| Compound | Method | Mean atomic volume [Å^3/atom] |
|---|---|---|
| cubic perovskite CaNbO₃ | r²SCAN+rVV10 | 12.7 |